Calculated properties

## Cs4Au3As in Pmm2
r2SCAN results
NN Au–As separation: 2.51 angstrom
Au–Au nearest-neighbor distance: 2.84 angstrom
NN Cs–Au separation: 3.50 angstrom
NN Cs–As separation: 3.55 angstrom

## PtCo$_2$K$_2$O$_6$ in C2/m, No. 12
r²SCAN+U results
NN Co–O separation: 1.94 angstrom
NN Pt–O separation: 2.02 angstrom
NN K–O separation: 2.63 angstrom